First-principles data

formula & space group & theory & calculated minimum direct band gap (G0W0+SOC) [eV] & calculated energy of the minimum direct gap above Eg in G₀W₀ with SO coupling [eV] \\
\hline
K2NaAlH5 & Amm2, #38 & G0W0@r2SCAN & 1.77 & 0.00 \\
lutetium oxychloride & Pmmn, #59 & G0W0@r2SCAN (with r2SCAN's spin-orbit coupling added) & 7.47 & 0.35 \\